First-principles data

When hexagonal Ti4GeN3 (space group P63/mmc, #194) is calculated with DFT-r2SCAN, the theoretical density is 5.73 g/cc, the ΔE vs. competing phases is 10 meV per atom, the E_coh per atom is 6.24 eV/atom and the DOS at the Fermi level is 0.45 per eV per atom.
When rhombohedral Ba3As2O8(01-15) on a rhombohedral Sr3V2O8(01-15) substrate, coincidence cell 2 is calculated with r²SCAN+rVV10 with HSE06 band edges, the valence band offset ΔEv (positive if lower in Sr3V2O8) is -0.377 eV and the conduction band offset ΔEc (positive if lower in Sr3V2O8) is 0.660 eV.